DFT results

At the WC level, CaCu5-type lanthanum pentanickel in P6/mmm, hexagonal (+1.6% biaxial strain in the (0001) plane) shows a density of states N(E) averaged over approximately E_F ± 0.2 eV of 1.115 states/eV per atom, a spin polarisation of the electronic states near the Fermi level of -15.64 % and a maximum site-projected spin moment of 0.256 μB.